First-principles data

r²SCAN predicts that AgIn11(PF6)12 (P-3m1) has a formation energy per atom of -2.6 eV per atom. r²SCAN gives Rh7Ge (Fm-3m) a formation energy per atom of -0.1 eV per atom. r²SCAN gives Hf5N2 (C2/c) a formation energy per atom of -1.2 eV per atom. r²SCAN predicts that La2CuAl (P21/m) has a formation energy per atom of -0.3 eV per atom.